Calculated properties

HfZrW4 (space group F-43m) by r²SCAN -> mean Bader basin volume V_Bader of Hf 14.5 Å³, mean Bader basin volume V_Bader of Zr 14.1 Å³, mean Bader basin volume V_Bader of W 20.4 Å³
C₆H₁₀Br₄FeN₂ (space group P2₁/m) by r²SCAN+rVV10 -> mean Bader basin volume V_Bader of N 13.6 Å³, mean Bader basin volume V_Bader of H 5.6 Å³, mean Bader basin volume V_Bader of Fe 12.6 Å³, mean Bader basin volume V_Bader of C 9.1 Å³, mean Bader basin volume V_Bader of Br 38.2 Å³
ScPTe (space group Pmm2) by r²SCAN+rVV10 -> mean Bader basin volume V_Bader of Sc 11.2 Å³, mean Bader basin volume V_Bader of P 19.8 Å³, mean Bader basin volume V_Bader of Te 42.4 Å³
Pt₄GaBi₅ (space group C2/m) by r²SCAN -> mean Bader basin volume V_Bader of Pt 21.8 Å³, mean Bader basin volume V_Bader of Ga 11.5 Å³, mean Bader basin volume V_Bader of Bi 29.4 Å³
RbCuPuCl₅ (space group C2/c) by r²SCAN+U -> mean Bader basin volume V_Bader of Rb 29.4 Å³, mean Bader basin volume V_Bader of Cu 15.4 Å³, mean Bader basin volume V_Bader of Pu 20.7 Å³, mean Bader basin volume V_Bader of Cl 34.4 Å³
CuCrSe2 (space group R3m) by r²SCAN -> mean Bader basin volume V_Bader of Cu 14.8 Å³, mean Bader basin volume V_Bader of Cr 10.8 Å³, mean Bader basin volume V_Bader of Se 25.4 Å³
Sr₄Ca₄Mn₅Fe₃O₂₄ (space group P1) by r²SCAN+U -> mean Bader basin volume V_Bader of Sr 14.4 Å³, mean Bader basin volume V_Bader of Ca 11.3 Å³, mean Bader basin volume V_Bader of Mn 6.6 Å³, mean Bader basin volume V_Bader of Fe 6.6 Å³, mean Bader basin volume V_Bader of O 11.6 Å³
C₇H₁₈N₂ (space group Cmc2₁) by r²SCAN+rVV10 -> mean Bader basin volume V_Bader of C 7.9 Å³, mean Bader basin volume V_Bader of H 6.0 Å³, mean Bader basin volume V_Bader of N 14.8 Å³
Cs2AmO2F4 (space group C2/m) by r²SCAN -> mean Bader basin volume V_Bader of Cs 34.0 Å³, mean Bader basin volume V_Bader of Am 14.1 Å³, mean Bader basin volume V_Bader of O 16.7 Å³, mean Bader basin volume V_Bader of F 16.4 Å³
BaLaZn₄ (space group P6/mmm) by r²SCAN -> mean Bader basin volume V_Bader of Ba 31.2 Å³, mean Bader basin volume V_Bader of La 22.8 Å³, mean Bader basin volume V_Bader of Zn 24.6 Å³
SrPd₃Zn₉ (space group C2/m) by r²SCAN -> mean Bader basin volume V_Bader of Sr 17.6 Å³, mean Bader basin volume V_Bader of Pd 18.8 Å³, mean Bader basin volume V_Bader of Zn 15.1 Å³
PdU₂S₄ (space group Fdd2) by r²SCAN -> mean Bader basin volume V_Bader of Pd 18.8 Å³, mean Bader basin volume V_Bader of U 19.0 Å³, mean Bader basin volume V_Bader of S 23.5 Å³
Tl₂PbCu₂Br₆ (space group C2/m) by r²SCAN+rVV10 -> mean Bader basin volume V_Bader of Tl 35.0 Å³, mean Bader basin volume V_Bader of Pb 25.2 Å³, mean Bader basin volume V_Bader of Cu 16.0 Å³, mean Bader basin volume V_Bader of Br 36.8 Å³
C₈H₁₁Br₃Ti (space group P-1) by r²SCAN+rVV10 -> mean Bader basin volume V_Bader of Ti 9.5 Å³, mean Bader basin volume V_Bader of C 9.8 Å³, mean Bader basin volume V_Bader of H 6.8 Å³, mean Bader basin volume V_Bader of Br 39.2 Å³
Mg3Rh2Zn (space group Cmmm) by r²SCAN -> mean Bader basin volume V_Bader of Mg 5.4 Å³, mean Bader basin volume V_Bader of Rh 27.2 Å³, mean Bader basin volume V_Bader of Zn 21.2 Å³
Zr₁₂Co₅Bi (space group Immm) by r²SCAN -> mean Bader basin volume V_Bader of Zr 18.4 Å³, mean Bader basin volume V_Bader of Co 20.8 Å³, mean Bader basin volume V_Bader of Bi 33.1 Å³